First-principles data

crystal; space group; theory; density of states at the Fermi level [per eV per atom]
Fe6NiGaN2; Fm-3m; r2SCAN meta-GGA; 0.92
La5CoAg; C2/c; r2SCAN meta-GGA; 0.89
La2Pt4InGa3; P-4m2; r2SCAN meta-GGA; 0.70
La6RhAu2C; P21/c; r2SCAN meta-GGA; 0.94
HfCrGa2; Pnma; r2SCAN meta-GGA; 0.45
Mg2Ir5ZnP2; P4/mbm; r2SCAN meta-GGA; 0.26
Ca8Pd2Ga; Cm; r2SCAN meta-GGA; 0.58
NpOs2Si2; I4/mmm; r2SCAN meta-GGA; 0.48
Ba3Al2SnGe; Imm2; r2SCAN meta-GGA; 0.36
Ti2Se3; C2/m; r2SCAN meta-GGA; 0.47
Y2NiPtAl4; Amm2; r2SCAN meta-GGA; 0.35
Mg3Sb; I4/mmm; r2SCAN meta-GGA; 0.30
Ag3Ga2Al6; R-3m; r2SCAN meta-GGA; 0.35
Ni7Ir2Cu2; P-1; r2SCAN meta-GGA; 0.92
V2Ga3; P4/m; r2SCAN meta-GGA; 0.45
Mg2RhPd; Fm-3m; r2SCAN meta-GGA; 0.25
BaAu5Ga2; Pnma; r2SCAN meta-GGA; 0.31
SrAu5; P6/mmm; r2SCAN meta-GGA; 0.34
Y2Ga2Te; R-3m; r2SCAN meta-GGA; 0.16
Au2Zn3; P-3m1; r2SCAN meta-GGA; 0.29
Zr3Zn2Al; Cmmm; r2SCAN meta-GGA; 0.56
Y4PdS2; Cmcm; r2SCAN meta-GGA; 0.50
Y6Pt13Ga4; Im-3m; r2SCAN meta-GGA; 0.27
PdSi; P4/nmm; r2SCAN meta-GGA; 0.23
FeAgAl2; P4/mmm; r2SCAN meta-GGA; 0.30
LaMgSb2; P4/nmm; r2SCAN+rVV10; 0.35
Ni2Pd6Au3; P-1; r2SCAN meta-GGA; 0.59
ScCo12B6; R-3m; r2SCAN meta-GGA; 0.68
MnAuAl2; P4/mmm; r2SCAN meta-GGA; 0.31
Y4Pt3Zn; Imm2; r2SCAN meta-GGA; 0.65
Sc3OsC3; Cmcm; r2SCAN meta-GGA; 0.53
Ca2Pd4Sn3Bi; P-4m2; r2SCAN meta-GGA; 0.46